Calculated properties

Task: estimate the B3LYP-D4/C-PCM result for the first Si-O hydrolysis transition state (SiO2 cluster model Si(OSiH3)(OH)2-OSiH3, aqueous) (no further explicit waters, etchant at 1 mol/L, associative path; at this point: Si-O forms).
Answer: Si(central)–O(leaving) bond length 1.691 Å, imaginary frequency (absolute value) 89 cm-1, length of the forming Si–O bond 1.981 Å and angle between the incoming and leaving groups at the reaction center 81 deg

Q: What does transition-state theory on PBEsol with r2SCAN+rVV10's prefactor give for a single Ru adatom at an A step (with a square microfacet) of Os(0001) (remark: the same calculation in r2SCAN+rVV10 missed its lab check on barriers)?
A: The terrace hopping rate per path at 25 °C is 0.26 s⁻¹, the terrace hopping rate per path at 100 °C is 120 s⁻¹, the terrace hopping rate per path at 250 °C is 120000 s⁻¹ and the terrace hopping rate per path at 400 °C is 5.8e+06 s⁻¹.

Q: What does r2SCAN+rVV10 give for the Pt(111)/wz-Al0.67Sc0.33N(0001)/Pt(111) heterostructure under short-circuit conditions (8 cation planes thick, ordered alloy with zigzag chains of the rarer cation, fcc Pt strained to fit the film, single domain, with 1/3 F added for each outermost cation at its top interface, polarized toward the top interface, at the interface that the polarization points toward) (remark: not checked against measurements; the film reconstructed here)?
A: The areal number density of film Sc to electrode Pt contacts is 14.5 per nm², the minimum distance between Sc in the film and Pt in the electrode is 2.68 Å and the mean separation of film Sc and electrode Pt atoms in contact across the interface is 3.03 Å.

Task: estimate the binary-encounter-Bethe (BEB) theory on G0W0 levels//ωB97X-D3(BJ) result for gaseous Rh(dmae)2 (name: bis(2-dimethylaminoethoxo)rhodium) (remark: not checked against measurements).
Answer: Maxwellian electron-impact ionization rate coefficient at Te = 2 eV 2.3e-15 m³/s, Maxwellian electron-impact ionization rate coefficient at Te = 3 eV 1.3e-14 m³/s, Maxwellian electron-impact ionization rate coefficient at Te = 5 eV 6.7e-14 m³/s and Maxwellian electron-impact ionization rate coefficient at Te = 10 eV 3e-13 m³/s

Q: What does PBEsol on r2SCAN+rVV10 geometries give for a short-circuited Ir(110)/ZrO2(100)/Ir(110) capacitor with a tetragonal (P42/nmc) film (8 cation monolayers, lattice of the polar phase, pc indices, fourfold axis in the plane, pointing along the polar phase's long axis, fcc Ir pseudomorphically strained to the film, abrupt interfaces, one domain) (remark: not checked against measurements)?
A: The magnitude of the film's internal electric field along the surface normal is 0.4 MV/cm.

Q: What does r2SCAN+rVV10//rev-vdW-DF2 give for the reaction SiI2CH2CHCH2* → CH2CHCH2* + SiI2* on Co/Si-terminated CoSi2(110) (remark: not checked against measurements; an adsorbate has partly split)?
A: The surface reaction energy ΔE, each adsorbate in its own cell is 0.48 eV.

Q: What does rev-vdW-DF2 give for the surface reaction CH2CH(CH2)O_ads → CH2CH(CH)O_ads + H_ads on single-crystal Rh(100) (remark: not checked against measurements)?
A: The surface reaction energy ΔE, each adsorbate in its own cell is 0.12 eV.

Task: estimate the DFT-r2SCAN result for an O atom (bonded to 1 In and 2 Ga; 3.46 Å from the defect) at interstitial H (charge -1; as a hydroxyl; nearest metals Ga at 2.5 Å, Ga at 2.6 Å, In at 2.8 Å, Ga at 2.8 Å and Ga at 3.6 Å) in amorphous In-Ga-Zn-O (In:Ga:Zn = 1:4:1) (remark: such values missed their lab check; a learned potential made the glass; metals trap two of the electrons, and in HSE06 such forms are almost never as stable as charge +1).
Answer: ¹⁷O quadrupolar coupling constant C_Q 4.59 MHz and quadrupolar asymmetry 0.77

Task: estimate the HSE06 ΔSCF on r2SCAN geometries result for the nearest metal to an H on metal at interstitial H (charge -1) in amorphous In-Ga oxide (In:Ga = 2:1) (remark: not checked against measurements; a learned potential made the glass; some sites include a lasting rearrangement of the glass; most sites probably have a lower form).
Answer: 1σ width of the In 3d core-level shift (CLS) distribution for the 21 sites where that species is In 0.28 eV

Q: What does r2SCAN+rVV10 give for layered hexagonal ZnO co-doped with 25 cat% Li and 25 cat% In, held flat (unstressed, disorder represented by a single Zn24Li12In12O48 quasirandom cell) (remark: not checked against measurements)?
A: The lattice parameter a is 3.492 Å and the unit-cell dimension along the c axis is 4.454 Å.

Q: What does ωB97M-V//r2SCAN+rVV10 give for the reaction Al(HCOO)* + F* + HCOOH(g) → Al(HCOO)2* + HF(g) at a top Al atom (originally bonded to 5 F) on α-AlF3(11-20) (1.39 nm² cell) (remark: not checked against measurements)?
A: The reaction energy ΔE for taking up the ligand is -1.12 eV.

Task: estimate the binary-encounter-Bethe (BEB) theory on G0W0 levels//ωB97X-D3(BJ) result for gaseous TiCl3(NHMe) (name: trichloro(methylamido)titanium) (remark: not checked against measurements).
Answer: total electron-impact ionization cross section at 12 eV 0.272 Å², total electron-impact ionization cross section at 15 eV 2.71 Å², total electron-impact ionization cross section at 20 eV 7.26 Å², total electron-impact ionization cross section at 30 eV 13.4 Å², total electron-impact ionization cross section at 50 eV 18.2 Å² and total electron-impact ionization cross section at 70 eV 19.1 Å²

Q: What does rev-vdW-DF2 give for Ni(tmeda)Cl2 adsorbed on Ni/Si-terminated NiSi(111) precovered with 5.2 CH3 per nm² (1.54 nm² cell, tmeda: tetramethylethylenediamine)?
A: The longest nickel-nitrogen bond length in the adsorbate is 2.02 Å, the longest carbon-nitrogen bond length in the adsorbate is 1.49 Å, the intra-adsorbate C–C bond length is 1.51 Å and the longest nickel-chlorine bond length in the adsorbate is 2.18 Å.

Task: estimate the DFT (LDA) result for a bilayer of SnSSe (Se-Sn-S from the bottom) on ZrS2 midway between AbC AcB and AbC BaC stacking (sites lettered from the bottom, anions in capitals, strained to a common lattice) (remark: not checked against measurements).
Answer: energy referenced to the AbC AcB stacking order 24.84 meV per unit cell, interlayer distance between facing atomic planes 2.973 Å and potential step ΔV (upper minus lower vacuum) -179.0 mV

Task: estimate the r2SCAN+rVV10 result for a bilayer of PtSSe (S-Pt-Se from the bottom) on PtSSe (Se-Pt-S from the bottom) with its upper layer shifted 1/6 of the cell's long diagonal from AcB BcA stacking (sites lettered from the bottom, anions in capitals, AcB CaB is at 1/3) (remark: not checked against measurements).
Answer: energy relative to AcB CaB stacking 78.67 meV per unit cell, interlayer distance between facing atomic planes 3.356 Å and potential step ΔV (upper minus lower vacuum) -14.3 mV

Q: What does HSE06-D3(BJ)//r2SCAN+rVV10 give for the reaction Zr* + 4 F* + 2 CH3COOH(g) → Zr vacancy + ZrF2(CH3COO)2(g) + 2 HF(g) at a top Zr atom (originally bonded to 6 F; already out on the surface, 6.4 Å from its lattice site) on fluorinated (-111) facet of m-ZrO2 carrying 18.0 F per square nanometre (reconstructed surface, 1.33 nm² cell) (remark: r2SCAN+rVV10 missed its lab check on which materials etch; the surface has many rebuilt forms, and lower ones may exist; the surface is metastable, as it has a lower form)?
A: The overall reaction energy, normalized per atom removed is 2.67 eV.

Task: estimate the DFT-r2SCAN result for MgF2 (space group P4_2/mnm) (rutile type, tensile loading in the [001] direction, transverse and shear stresses relaxed) (remark: past the first instability in r2SCAN).
Answer: elastic strain energy per atom under a tensile strain of 35% 378.1 meV atom⁻¹, elastic strain energy per atom under a tensile strain of 37.5% 413.8 meV atom⁻¹ and elastic strain energy per atom under a tensile strain of 40% 448.9 meV atom⁻¹

Task: estimate the HSE06-D3//r2SCAN+rVV10 result for Zr(NMe2)4 adsorbed on bare MgO(100) (molecular adsorption, coverage 0.71 nm⁻²) (remark: not checked against measurements).
Answer: Ead (negative values indicate attraction to the surface) -2.40 eV

Task: estimate the DFT-PBEsol result for Ti diffusion along the coincidence interface of Ru(0001) with Ta-terminated WC-type TaN(0001) (16:13 lattice match, 13.9° rotation, strains of 2.2% and 2.2% in TaN) (remark: the same calculation in r2SCAN missed its lab check; an idealized interface).
Answer: Em(Ti_Ru–V_Ru) along [2-1-10] 2.45 eV and Em(Ti_Ru–V_Ru) along [01-10] 2.45 eV

Task: estimate the DD-r2SCAN result for the complex formed by a Zn vacancy and a substitutional In impurity at the Zn site in wurtzite ZnO (total spin moment of 2 μB in the +1 charge state and 1 μB in the 0 charge state) (remark: from an extrapolated curve; such barriers missed their lab check, and real ones can be far lower).
Answer: classical electron capture barrier at charge +1 from the configuration coordinate diagram 0.47 eV and ΔEb for hole capture, q = 0 (classical, from potential energy curves along the configuration coordinate) 0.01 eV

Task: estimate the r2SCAN+rVV10 result for the reaction O-H* + SiMe3(NHSiMe3) → O-SiMe3* + SiMe3(NH2) (first ligand exchange) on hydroxylated m-HfO2(-111), OH_t = 2.3 nm⁻² and OH_br = 2.3 nm⁻² (t = terminal, br = bridging) (in-plane supercell area 1.31 nm²) (remark: a more strongly bound state lies off this path; other bonds change too).
Answer: ZPE(TS) − ZPE(adsorbed state) 0.00 eV

Q: What does RPBE give for a Ge DB backed by three Ge atoms near the Ge(001)/GeO2 interface (1.5 Å into the Ge from interface 2, total charge 0, reaction: Ge• + NH3 → Ge-NH2 + H) (remark: one path at one site in one model; the bonds that change differ from those named; the released atom ends up bonded, not free; not checked against measurements)?
A: The TS energy referenced to the separated reactants, neutral dangling bond and gas-phase NH3 is 2.28 eV.

Q: What does LAK on r2SCAN geometries give for an O atom (bonded to 2 Ga and 1 Zn; 2.72 Å from the defect) at interstitial H (charge +1; as a hydroxyl; nearest metals Ga at 2.4 Å, Zn at 2.4 Å, Ga at 2.6 Å, Ga at 3.1 Å and Ga at 3.3 Å) in amorphous GaZnO_x (Ga/Zn = 2/1) (remark: such values missed their lab check; a learned potential made the glass)?
A: The ¹⁷O quadrupolar coupling constant C_Q is 5.02 MHz.

Task: estimate the optB88-vdW//rev-vdW-DF2 result for the reaction Al(N(CH3)2)(iPr-amd)* → Al(N(CH3)2)* + iPr-amd* on Al/Cu-terminated θ-CuAl2(101) (iPr-amd: N,N'-diisopropylacetamidinate) (remark: this method puts whole depositions too far uphill).
Answer: surface reaction energy ΔE, each adsorbate in its own cell 0.71 eV

Q: What does r2SCAN with HSE06 band edges give for a substitutional Nb impurity at the Li site in ferroelectric LiTaO3 (space group R3c) (atoms exchanged with reservoirs of the pure elements) (remark: an unsure finite-size correction; not checked against measurements)?
A: The formation energy (EF = Eg/2) is -2.50 eV and the favoured charge state with the Fermi energy at the middle of the band gap is 4 e.

Q: What does harmonic transition-state theory on optB88-vdW//rev-vdW-DF2 give for the reaction MoO2(CH3C(O)CHC(CH2)O)(acac)* → MoO2(acac)* + CH3C(O)CHC(CH2)O* on Mo(111) (acac: acetylacetonate) (remark: the same calculation in rev-vdW-DF2 missed its lab check on barriers)?
A: The base-10 logarithm of the forward reaction rate constant in s⁻¹ at 200 °C is 8.6, the base-10 logarithm of the forward reaction rate constant in s⁻¹ at 300 °C is 9.7 and the base-10 logarithm of the forward reaction rate constant in s⁻¹ at 400 °C is 10.5.

Task: estimate the DFT-r2SCAN result for N replacing O, plus added H, near the interface of an amorphous Al2O3 layer on amorphous InGaZnO4 (depth in a-Al2O3 = 2.7 Å, relative to interface 1) (remark: one site in one model; includes a wider rearrangement of the stack; the passivant doesn't stay bonded at the defect; not checked against measurements).
Answer: hydrogen binding energy (positive when bound, relative to the free atom) for a charge-conserving reaction at q = +3 3.68 eV and hydrogen binding energy (positive when bound, relative to the free atom) for a charge-conserving reaction at q = +2 3.13 eV

Task: estimate the ωB97X-D3(BJ) result for the gas-phase ligand exchange SnCl2 + Si(CH3)3(N(CH3)2) → Sn(N(CH3)2)Cl + SiCl(CH3)3.
Answer: reaction entropy ΔSr (298 K, 1 bar) -9.5 J/(mol K) and zero-point energy correction to the reaction enthalpy 0.6 kJ/mol

Task: estimate the DFT-PBEsol result for the band of the Si-O stretch of OH bonded to Si (mixed with the bend of OH bonded to Si; motion of the slab's own bonds; one mode per cell) at the reacting site before the step Hf-O-H* + Hf(NMe2)4 → Hf-O-Hf(NMe2)3* + HNMe2 (earlier: HfCl4 binds at O-H and loses Cl as HCl, then H2O replaces the grafted group's Cl with OH, releasing HCl (three times)) on hydroxylated α-cristobalite SiO2(101) (single silanols, 4.9 OH/nm²) (1.6 nm² per periodic cell) (remark: not checked against measurements).
Answer: absolute IR intensity A per cell (E-field perpendicular to the surface) 35 km/mol

Q: What does r2SCAN on r2SCAN+rVV10 geometries give for intact adsorbed pyridine on clean β-Ga2O3(010) slab (adsorbate coverage of 0.73 per nm²) (remark: the surface is metastable, as it has a lower form)?
A: The ΔE_vac relative to the adsorbate-free surface is -1.26 eV.

Task: estimate the DFT-r2SCAN result for P trapped at a vacancy of Si in TiSi (space group Pnma) (P next to 2 Si and 7 Ti, including the vacancy's formation, P taken from PH3 with release of H2, removed Si referred to the pure element) (remark: not checked against measurements).
Answer: solution energy without ZPE correction -0.48 eV and E_sol (with ZPE) -0.66 eV

Task: estimate the harmonic transition-state theory on RPBE//rev-vdW-DF2 result for Ir(acac)3* → Ir(acac)2* + acac* on H-precovered Ir(211) (5.5 H/nm²) (1.82 nm² cell, acac: acetylacetonate) (remark: any barrier to entering the layer is left out; DFT didn't follow the whole path; may be too fast, as any rise to the separated fragments isn't counted).
Answer: log10 γ (reaction probability per gas-phase collision with the surface, no blocking by the layer, 300 °C) -29.9